First-principles data

YCoGe2 (Cmcm) | r²SCAN (remark: not checked against measurements) | squared Drude plasma frequency (ħω_p)² along a 24.9 eV² | squared Drude plasma frequency (ħω_p)² along b 7.88 eV² | square of the intraband plasma energy along the c axis 32.2 eV²
LiRh<sub>3</sub> (#44) | r²SCAN (remark: not checked against measurements) | squared Drude plasma frequency (ħω_p)² along a 66.6 eV² | squared Drude plasma frequency (ħω_p)² along b 25.0 eV² | square of the intraband plasma energy along the c axis 39.7 eV²